- Ag3Al7 (C2/m), (110) surface, 5.8 Å film: vdW-DF-C09 work function 3.99 eV
- Br1 I2 Na3 (Immm, No. 71), (001) slab, 13.3 Å thick layer: DFT-PBEsol ionization potential 5.75 eV